Calculated properties

With r²SCAN+rVV10, we obtain for a Zr atom (in C12H33N4Zr; bonded to 4 N, and to O of the surface) of reacted Zr(NEtMe)4 (turned into C12H33N4Zr (with H from the slab, on O)) on Al<sub>2</sub>O<sub>3</sub> (amorphous, 7.2 surface OH per nm²) (at a coverage of 0.45/nm²) (remark: one small patch, and a learned potential made the glass; the surface is metastable, as it has a lower form; other products may be lower) a min. Zr-N bond distance of 2.04 Å, a longest Zr–N bond of 2.38 Å, a bond length between adsorbate Zr and surface O of 2.24 Å and a vertical distance above the highest heavy atom of the adsorbate-free surface of 1.6 Å.